r²SCAN predicts that the (210) facet of dizinc stannate (space group Pnma) has a surface energy σ of 0.67 J/m².
r2SCAN+rVV10 predicts that the (211) facet of Be2GeSiP4 (space group I-4) has a surface energy σ of 1.44 J/m².
r²SCAN gives the (111) surface of ThRu3C (space group Pm-3m) a surface energy σ of 2.09 J/m².
r²SCAN predicts that the (01-18) facet of LaSr2N2 (space group R-3m) has a surface energy σ of 0.48 J/m².